DFT (r2SCAN) gives CNb2P in P6_3/mmc a mean on-site interatomic force constant (IFC) for Nb of 246 N/m, a mean on-site interatomic force constant (IFC) for C of 224 N/m and a mean on-site interatomic force constant (IFC) for P of 201 N/m. r²SCAN+rVV10 gives AsBa2Ca2OSb in I4mm a highest phonon frequency ω_max of 376 cm⁻¹, a zone-center wavenumber νLO of the highest longitudinal mode of 343 cm⁻¹, a phonon band centre of 151 cm⁻¹, a ΘD from the first moment of the phonon DOS of 289 K, a maximum phonon gap of 0 cm⁻¹ and a ZPE of 28.0 meV atom⁻¹. DFT (r2SCAN) predicts that rorisite (CaClF) in P4/nmm (at 300 K) has a phonon frequency below which 50% of the heat is carried for a grain size of 100 nm of 114 cm⁻¹ and a phonon frequency below which 90% of the heat is carried for a grain size of 100 nm of 269 cm⁻¹. HSE06 + spin-orbit coupling gives holes in the valence band of Cs2I5Li3 in C2/m a Seebeck coefficient at 600 K and a carrier concentration of 1e+18 cm⁻³ of 617 uV/K, a Seebeck coefficient at 600 K and a carrier concentration of 1e+19 cm⁻³ of 420 uV/K, a Seebeck coefficient at 600 K and a carrier concentration of 1e+20 cm⁻³ of 231 uV/K and a Seebeck coefficient at 600 K and a carrier concentration of 1e+21 cm⁻³ of 82 uV/K. DFT (r2SCAN) gives N7ScSi4Sr in P6_3mc (remark: signs depend on the cell's orientation) a second harmonic generation (SHG) coefficient d33 of -4.18 pm/V and a second harmonic generation (SHG) coefficient d31 of 2.31 pm/V. HSE06 + spin-orbit coupling gives Ag2SSnTe3Zn in Cm an intrinsic S(300 K) along the σ_max axis of -67 uV/K, an intrinsic S(600 K) along the σ_max axis of -3 uV/K, an intrinsic S(900 K) along the σ_max axis of 44 uV/K, an intrinsic Seebeck coefficient along the second most conductive axis at room temperature of -665 uV/K, an intrinsic Seebeck coefficient along the second most conductive axis at 600 K of -418 uV/K and an intrinsic Seebeck coefficient along the second most conductive axis at 900 K of -344 uV/K. r²SCAN+U gives lithium iron(III) diphosphate (LiFeP2O7) in P2_1 (at a temperature of 300 K) a frequency below which phonons contribute 50% of κL of 60 cm⁻¹ and a frequency below which phonons contribute 90% of κL of 156 cm⁻¹. DFT (r2SCAN) predicts that Rb4CdV5O15Cl in P4 has a peak center of the strongest Raman line of 966 cm⁻¹, a percent area of the most intense Raman band of 15, a Raman efficiency of the strongest peak of 140 ×10⁻⁹ per cm per sr, a total Raman scattering efficiency of 980 ×10⁻⁹ per cm per sr and an isotropic average of the electronic dielectric tensor of 3.30. r²SCAN+rVV10 gives MnTe4Zn3 in P-43m a mean on-site interatomic force constant (IFC) for Zn of 83 N/m, a mean on-site interatomic force constant (IFC) for Mn of 100 N/m and a mean on-site interatomic force constant (IFC) for Te of 119 N/m. DFT (r2SCAN) gives lithium triniobate (LiNb3O8) in C2/c (at a temperature of 300 K) a phonon frequency below which 50% of the heat is carried for a grain size of 100 nm of 68 cm⁻¹ and a phonon frequency below which 90% of the heat is carried for a grain size of 100 nm of 271 cm⁻¹. r²SCAN+rVV10 predicts that SSc4Te5 in C2/m (at a temperature of 300 K) has a median vg (heat carriers, highest-κ direction) of 1.3 km/s and a median phonon scattering time for heat-carrying modes in the direction of best heat conduction of 13 ps. DFT (r2SCAN) predicts that B3Ru7 in P6_3mc has a mean on-site interatomic force constant (IFC) for Ru of 211 N/m and a mean on-site interatomic force constant (IFC) for B of 166 N/m.